* a free-standing (001) film of 6 cation layers cut from antipolar orthorhombic (Pbca) HfO2, indexed on a 10.0 × 5.2 × 5.0 Å cell, in-plane lattice relaxed, with areas as cut, bare: one-shot HSE06 on r²SCAN+rVV10 orbitals and geometries (remark: not checked against measurements) specific surface energy (mean of both faces) 1.7 J m-2, energy with respect to the bulk monoclinic (P21/c) phase 530.3 meV per cation, parent bulk phase energy with the monoclinic (P21/c) bulk set to zero 56.9 meV per cation
* unsupported (001) nanosheet comprising 6 cationic layers of orthorhombic Pca21-Hf0.5Zr0.5O2, polar axis c, Hf and Zr in alternate planes, at +1.5% biaxial strain, with 1 × (OH⁻ added on the positive face and H⁺ added on the negative face) per 27 Å² cell: r²SCAN on r²SCAN+rVV10 geometries (remark: not checked against measurements) specific surface energy (mean of both faces, relative to the equally strained crystal and free H2O at 0 K) 1.3 J m-2, energy relative to the bulk monoclinic (P21/c) phase without strain and free H2O at 0 K 427.9 meV per cation, energy of the equally strained parent crystal relative to the unstrained bulk monoclinic (P21/c) phase 70.0 meV per cation
* antipolar o-ZrO2 (011) film (Pbca, freestanding, 8 cation layers thick), hkl in the 10.1 × 5.3 × 5.1 Å cell setting, 3 H2O/74 Å² adsorbed on each face: r²SCAN+rVV10 (remark: this method missed its lab check) specific surface energy (mean of both faces, relative to the crystal and free H2O at 0 K) 0.7 J m-2, adsorption energy per H2O relative to the bare film (negative if favorable) -1.969 eV